Simulation summary

CdHg3Te4 in #221 by PET-OMat-S (machine-learned potential) -> G_Hill 18.75 GPa, VRH-averaged elastic modulus E 49.84 GPa, max. Γ phonon freq. (computed cell) 112.7 cm-1, ν (Hill average) 0.329, v_L (polycrystal) 2.898 km s⁻¹, polycrystalline transverse sound velocity 1.463 km s⁻¹
In2AlGaS6 in #1 by PET-OMAD-S (machine-learned potential) -> G_Hill 17.42 GPa, VRH-averaged elastic modulus E 42.80 GPa, max. Γ phonon freq. (computed cell) 485.9 cm-1, E_mix (ref. InGaS3 and InAlS3, both Cc) 0.249 meV per atom, ν (Hill average) 0.229, v_L (polycrystal) 3.697 km s⁻¹
CuInGe2O6 in #146 by MACE-MPA-0 (machine-learned potential) -> G_Hill 56.64 GPa, VRH-averaged elastic modulus E 149.0 GPa, elastic modulus C11 285.5 GPa, elastic modulus C12 129.0 GPa, elastic modulus C13 71.93 GPa, elastic modulus C33 162.8 GPa
Ga3PAsSb in #156 by MACE-MPA-0 (machine-learned potential) -> G_Hill 29.79 GPa, VRH-averaged elastic modulus E 76.34 GPa, elastic modulus C11 98.85 GPa, elastic modulus C12 35.27 GPa, elastic modulus C13 33.63 GPa, elastic modulus C33 122.3 GPa